bare Ta(110), ordered monolayer of the sulfonic acid C6H6O3S (R-SO3H → RSO3* + ½ H2, R = phenyl), 5.21 molecules per nm², 2 per cell by rev-vdW-DF2 (remark: not checked against measurements; a packing with broken molecules is lower, so the layer may not last) → reaction energy per molecule (from the uncoated surface and the gas, negative if favourable) -2.35 eV, reaction energy per area (from the uncoated surface and the gas, negative if favourable) -12.3 eV/nm²
PF3 on a NiSi(010) surface terminated by both Ni and Si atoms (indexed with b < a < c) by rev-vdW-DF2 → shortest bond from adsorbate P to surface Ni 2.12 Å, longest F-P bond length within the adsorbate 1.59 Å
antiferrodistortive strontium titanate, (Al_Ti–Mg_Ti) defect complex, charge -1 by r2SCAN (remark: such values missed their lab check, which had only other elements) → initial-state Sr 3d binding-energy shift from the perfect crystal (one atom 3.0 Å from the defect's centre) -0.25 eV, initial-state Ti 2p binding-energy shift from the perfect crystal (one atom 4.4 Å from the defect's centre) -0.25 eV, initial-state Sr 3d binding-energy shift from the perfect crystal (mean over 2 atoms 4.8 Å from the defect's centre, the lower in value of 2 sorts there) -0.02 eV, initial-state Sr 3d binding-energy shift from the perfect crystal (one atom 4.8 Å from the defect's centre, the higher in value of 2 sorts there) 0.13 eV
dimolybdenum nitride (I41/amd), Bi_Mo by optB86b-vdW on r2SCAN geometries (remark: not checked against measurements; the host's order may not be its lowest; the perfect host can distort, which makes this less sure; may not be converged with the cell's size) → solution energy (against bulk Bi and bulk Mo) 3.68 eV